Simulation summary

Calculations on the reaction MoOCl3* + H* → MoOCl2* + HCl* on Mo(110) precovered with 10.7 H per nm² (1.12 nm² cell) with r2SCAN+rVV10//rev-vdW-DF2 (remark: the same calculation in rev-vdW-DF2 missed its lab check on clean surfaces' barriers; it may split as it lands; the barrier may be too high, as the path starts above the reactants' lowest state; the path's real top is probably higher; only an estimate, as no saddle converged) yield a barrier height from the separately adsorbed reactants of 2.62 eV.
Calculations on the reaction PtCl2(CO)2* + Si* → PtCl(CO)2* + SiCl* on Si-terminated PtSi(011) (axes b < a < c) precovered with 15.8 Si per nm² (slab cell with a surface area of 1.58 nm²) with r2SCAN+rVV10//rev-vdW-DF2 (remark: the same calculation in rev-vdW-DF2 missed its lab check on clean surfaces' barriers; the surface itself rearranges; an adsorbed state may be short-lived; the search may have missed a lower arrangement of the layer; a lower path, on which other bonds change too, may exist; the barrier may be too low, as DFT didn't follow the whole path; DFT didn't follow the whole path; further bonds break past the saddle) yield a barrier height from the separately adsorbed reactants of 1.18 eV.
Calculations on the reaction H2O* + O* → 2 OH* on Ru/Si-terminated CsCl-type RuSi(110) precovered with 14.4 Si per nm² (slab cell with a surface area of 0.97 nm²) with optB88-vdW//rev-vdW-DF2 (remark: the same calculation in rev-vdW-DF2 missed its lab check on clean surfaces' barriers; the surface itself rearranges) yield a barrier height from the separately adsorbed reactants of 0.36 eV.
With rev-vdW-DF2, we obtain for the reaction of adsorbed cyclo[C(CH3)CH(O)CHCHCH] with adsorbed O to adsorbed cyclo[C(CH3)CH(O)CHCCH] and OH on Ir(100) (remark: this method missed its lab check; the barrier may be too low, as DFT didn't follow the whole path) a barrier height from the separately adsorbed reactants of 1.24 eV.